DFT results

formula & symmetry & case & theory & remark & result \\
\hline
NbSe2 & P63/mmc & Hf substituting for Nb (site 1 of 2), 1 in 12 & OFR2 & - & near-Fermi-level density of states (DOS, window half-width ≈ 0.4 eV) 0.612 states/eV per atom \\
ScTiCu$_4$Al$_2$ & Fddd & zirconium substituting for scandium (Zr$_{Sc}$), 1 of 4 replaced & GGA-PBEsol & - & near-Fermi-level density of states (DOS, window half-width ≈ 0.4 eV) 0.340 states/eV per atom \\
NiSi2 & Fm-3m & Bi substituting for Ni, 1 in 16 & r²SCAN & - & near-Fermi-level density of states (DOS, window half-width ≈ 0.4 eV) 0.321 states/eV per atom \\
Mg$_6$VFeO$_8$ & P4/mmm & - & r²SCAN & doubtful: the cells may differ in a second way, such as a distortion that only some of them made, so their differences needn't come from the stated change & near-Fermi-level density of states (DOS, window half-width ≈ 0.4 eV) 0.231 states/eV per atom; spin polarisation of the electronic states near the Fermi level -17.69 % \\
PtPbAsO$_6$ & P312 & neutral oxygen self-interstitial (O$_{i}$), 27-atom supercell & r²SCAN & - & near-Fermi-level density of states (DOS, window half-width ≈ 0.4 eV) 0.202 states/eV per atom \\
2H-tantalum disulfide & - & tellurium substituting for sulfur (Te$_{S}$), 1 of 16 replaced & DFT-LDA & doubtful: the cells may differ in a second way, such as a distortion that only some of them made, so their differences needn't come from the stated change & near-Fermi-level density of states (DOS, window half-width ≈ 0.4 eV) 0.628 states/eV per atom \\
Mn$_{10}$Ge$_3$Si$_3$ & P$\bar{6}$2m & neutral nitrogen interstitial (N$_{i}$), 32-atom supercell & HSE & - & near-Fermi-level density of states (DOS, window half-width ≈ 0.4 eV) 0.309 states/eV per atom; spin polarisation of the electronic states near the Fermi level -33.76 %; total spin magnetic moment of the cell 62.9 μ_B; maximum spin magnetic moment on a single atom 3.689 μ_B \\
niobium diboride & P$\bar{3}$m1 & silicon substituting for niobium (Si$_{Nb}$), 1 of 18 replaced & GGA-PBEsol & - & near-Fermi-level density of states (DOS, window half-width ≈ 0.4 eV) 0.329 states/eV per atom \\
W$_4$Te$_7$S & Pm & - & r²SCAN+D3(BJ) & - & near-Fermi-level density of states (DOS, window half-width ≈ 0.4 eV) 0.227 states/eV per atom; energy of mixing ΔE$_{mix}$ (reference states: WTe$_2$ and WS$_2$, both in space group Pmn21) 37.58 meV/atom \\
Mg2Rh & I4/mcm & Cd substituting for Mg, 1 in 16 & HSE & - & near-Fermi-level density of states (DOS, window half-width ≈ 0.4 eV) 0.266 states/eV per atom \\
ZrTiAu6 & C2/m & Hf substituting for Zr, 1 in 4 & DFT-LDA & - & near-Fermi-level density of states (DOS, window half-width ≈ 0.4 eV) 0.628 states/eV per atom \\
TiMo$_3$Ga$_2$C$_2$ & P3m1 & - & HISS & - & near-Fermi-level density of states (DOS, window half-width ≈ 0.4 eV) 0.318 states/eV per atom \\
Pd$_6$MnCoPt$_2$Ni$_{14}$ & Fmm2 & - & GGA-PBEsol & - & near-Fermi-level density of states (DOS, window half-width ≈ 0.4 eV) 1.368 states/eV per atom; spin polarisation of the electronic states near the Fermi level -53.20 %; maximum spin magnetic moment on a single atom 3.425 μ_B; energy of mixing ΔE$_{mix}$ (reference states: Pd$_3$CoPtNi$_7$ and Pd$_3$MnPtNi$_7$, both in space group Pmm2) -0.214 meV/atom \\
YRhPtSi$_2$ & I$\bar{4}$m2 & neutral antisite rhodium on the platinum sublattice (Rh$_{Pt}$), 25-atom supercell & HSE & - & near-Fermi-level density of states (DOS, window half-width ≈ 0.4 eV) 0.381 states/eV per atom \\
TiMoB$_4$ & P6/mmm & carbon substituting for boron (C$_{B}$), 1 of 16 replaced & HSEsol & - & near-Fermi-level density of states (DOS, window half-width ≈ 0.4 eV) 0.281 states/eV per atom \\
Ti2SiGe3 & C222 & neutral Ge vacancy (10-fold site), 36-atom cell & GGA-PBEsol & - & near-Fermi-level density of states (DOS, window half-width ≈ 0.4 eV) 0.481 states/eV per atom \\
Ta3Ni2 & I4/mmm & - & DFT-LDA & - & near-Fermi-level density of states (DOS, window half-width ≈ 0.4 eV) 0.806 states/eV per atom \\
LuSc$_5$Ru$_4$Al$_2$ & I4/mmm & - & OFR2 & - & near-Fermi-level density of states (DOS, window half-width ≈ 0.4 eV) 0.495 states/eV per atom \\
Ti2CrPt9 & P4/mmm & W substituting for Cr, 1 in 4 & r²SCAN+rVV10 & - & near-Fermi-level density of states (DOS, window half-width ≈ 0.4 eV) 0.584 states/eV per atom; spin polarisation of the electronic states near the Fermi level 35.09 %; maximum spin magnetic moment on a single atom 3.673 μ_B \\
Ca5Bi3O & Fmmm & Ge substituting for Bi (9-fold site), 1 in 12 & GGA-PBEsol & - & near-Fermi-level density of states (DOS, window half-width ≈ 0.4 eV) 0.183 states/eV per atom \\
Mg$_5$Au$_3$ & I4/mcm & - & r²SCAN+SOC & - & near-Fermi-level density of states (DOS, window half-width ≈ 0.4 eV) 0.258 states/eV per atom \\
D019 Ti3Sn & P63/mmc & Mn substituting for Sn, 16.7% Mn & HSE & doubtful: the cells may be in different spin or electronic states, so their differences needn't come from the stated change & near-Fermi-level density of states (DOS, window half-width ≈ 0.4 eV) 0.459 states/eV per atom \\
NbNi$_3$ & P6$_3$/mmc & - & r²SCAN+rVV10 & - & near-Fermi-level density of states (DOS, window half-width ≈ 0.4 eV) 0.566 states/eV per atom \\
LaRh2CoGa4 & R-3m & - & r²SCAN+SOC & - & near-Fermi-level density of states (DOS, window half-width ≈ 0.4 eV) 0.452 states/eV per atom \\